Calculated properties

When an I atom (bonded to Ti) of intact adsorbed TiI4 on OH-terminated m-HfO2(-111) (terminal OH: 2.3 nm⁻², bridging OH: 2.3 nm⁻²) (areal coverage of 0.76 per square nanometer) is calculated with r²SCAN ΔSCF on r²SCAN+rVV10 geometries (remark: its lab check passed, but had no case like this; a bond of the surface opens), the I 3d5/2 binding energy (referenced to the vacuum level of the adsorbate-free surface, calibrated to one measured line) is 624.56 eV. We ran PBEsol ΔSCF on r²SCAN+rVV10 geometries on an I atom (bonded to Ti, and to Al of the surface; I-Ti 2.88 Å, I-surface Al 2.61 Å) of intact adsorbed TiI4 on pristine (0001) facet of α-phase Al2O3 (areal coverage of 0.73 per square nanometer) (remark: its lab check passed, but had no case like this; partly dissociated, with a bond stretched by over 18%; at best metastable, as a reacted form is lower) and found that its I 3d5/2 binding energy (referenced to the vacuum level of the adsorbate-free surface, calibrated to one measured line) is 625.14 eV. When an I atom (bonded to Ti, and to 3 Rh of the surface; one of 3 alike) of intact adsorbed TiI4 on bare Rh(111) slab (areal coverage of 1.01 per square nanometer) is calculated with RPBE ΔSCF on r²SCAN+rVV10 geometries (remark: its lab check passed, but had no case like this; partly dissociated, with a bond stretched by over 18%; at best metastable, as a reacted form is lower), the I 3d5/2 core-level binding energy (CLBE, Fermi-level reference, aligned to one measured peak) is 619.94 eV. When an I atom (in I3Ti; bonded to Ti, and to W of the surface) of reacted TiI4 (split into I3Ti (on W) and I (on W)) on bare W(110) (coverage 0.88 per nm²) is calculated with r²SCAN ΔSCF on r²SCAN+rVV10 geometries (remark: its lab check passed, but had no case like this; other products may be lower), the I 3d5/2 core-level binding energy (CLBE, Fermi-level reference, aligned to one measured peak) is 619.80 eV.